First-principles data

Within r2SCAN+rVV10, an unsupported (110) nanosheet comprising 16 cationic layers of orthorhombic Pca21-Hf0.5Zr0.5O2 (P ∥ c, alternating Hf/Zr planes, unpassivated) (remark: not checked against measurements) is found to have a mean bond length in cation layer 1 (counted from the surface, mean of both faces) of 2.069 Å, a mean bond length in cation layer 2 (counted from the surface, mean of both faces) of 2.133 Å, a mean bond length in cation layer 3 (counted from the surface, mean of both faces) of 2.136 Å, a mean bond length in cation layer 4 (counted from the surface, mean of both faces) of 2.140 Å, a mean bond length in cation layer 5 (counted from the surface, mean of both faces) of 2.140 Å and a mean bond length in cation layer 6 (counted from the surface, mean of both faces) of 2.140 Å.

an unsupported (-111) nanosheet comprising 8 cationic layers of m-HfO2 (P21/c) (each face losing 4 O per 44 Å² and gaining 2 F for every O lost) was studied in r2SCAN+rVV10 (remark: not checked against measurements), where its mean bond length in cation layer 1 (counted from the surface, mean of both faces) equals 2.097 Å, its mean bond length in cation layer 2 (counted from the surface, mean of both faces) equals 2.122 Å, its mean bond length in cation layer 3 (counted from the surface, mean of both faces) equals 2.125 Å and its mean bond length in cation layer 4 (counted from the surface, mean of both faces) equals 2.125 Å.

Within r2SCAN+rVV10, the 6-cation-layer brookite TiO2(210) slab in vacuum (indexed with a = 9.2 Å, b = 5.4 Å, c = 5.1 Å, no adsorbates) (remark: not checked against measurements) is found to have a mean bond length in cation layer 1 (counted from the surface, mean of both faces) of 1.914 Å, a mean bond length in cation layer 2 (counted from the surface, mean of both faces) of 1.942 Å and a mean bond length in cation layer 3 (counted from the surface, mean of both faces) of 1.943 Å.

an isolated ZnO(11-20) slab of 10 cation planes built from the P6_3mc wurtzite phase (-2% in-plane biaxial strain, unpassivated) was studied in r2SCAN+rVV10 (remark: not checked against measurements), where its mean bond length in cation layer 1 (counted from the surface, mean of both faces) equals 1.890 Å, its mean bond length in cation layer 2 (counted from the surface, mean of both faces) equals 1.960 Å, its mean bond length in cation layer 3 (counted from the surface, mean of both faces) equals 1.964 Å, its mean bond length in cation layer 4 (counted from the surface, mean of both faces) equals 1.962 Å and its mean bond length in cation layer 5 (counted from the surface, mean of both faces) equals 1.961 Å.